Q: What does DFT-r2SCAN give for the (110) face of Co2Pd2Ni (space group I4mm) (d_slab = 5.5 Å)?
A: The γ_surf is 1.95 J m⁻².

Q: What does DFT-r2SCAN give for the (100) face of MnFeHfSi2 (space group I-4m2) (d_slab = 3.7 Å) (remark: doubtful: it includes the strain energy of another functional's geometry)?
A: The γ_surf is 2.25 J m⁻².

Q: What does r²SCAN+rVV10 give for the (001) surface of VCr3 (space group Cmcm) (6.0 Å film)?
A: The γ_surf is 3.86 J m⁻².

Task: estimate the BEEF-vdW result for the (110) face of In3Se2S2 (space group C2/m) (d_slab = 3.7 Å) (remark: doubtful: it includes the strain energy of another functional's geometry).
Answer: γ_surf 0.32 J m⁻²

Task: estimate the DFT-PBEsol result for the (11-20) surface of CdInAsS (space group R3m) (6.3 Å film).
Answer: γ_surf 0.50 J m⁻²

Task: estimate the DFT-HSE06 result for the (100) surface of Ti2Co2Cu (space group P4/mbm) (13.3 Å film) (remark: doubtful: it includes the strain energy of another functional's geometry).
Answer: γ_surf 2.30 J m⁻²

Q: What does r²SCAN+SOC give for the (11-20) surface of Be2Zn3Se5 (space group R3m) (5.8 Å film) (remark: doubtful: it includes the strain energy of another functional's geometry)?
A: The γ_surf is 0.44 J m⁻².

Q: What does HSE12s give for the (11-20) face of KBS2 (potassium metathioborate) (space group R-3c) (d_slab = 7.8 Å) (remark: doubtful: it includes the strain energy of another functional's geometry)?
A: The γ_surf is 0.22 J m⁻².

Task: estimate the DFT-PBEsol result for the (001) face of PdBiSe (space group P2_13) (d_slab = 12.8 Å).
Answer: γ_surf 0.57 J m⁻²

Task: estimate the DFT-r2SCAN result for the (101) face of Rh5Zn4Si (space group P4/mmm) (d_slab = 11.6 Å).
Answer: γ_surf 2.17 J m⁻²

Q: What does MACE-MPA-0 (machine-learned potential) give for the (11-20) face of Ba2AgSi (space group R3m) (d_slab = 9.1 Å)?
A: The γ_surf is 0.49 J m⁻².

Q: What does DFT-PBEsol give for the (10-10) face of K2MnGeF6 (space group R-3) (d_slab = 3.5 Å)?
A: The γ_surf is 0.17 J m⁻².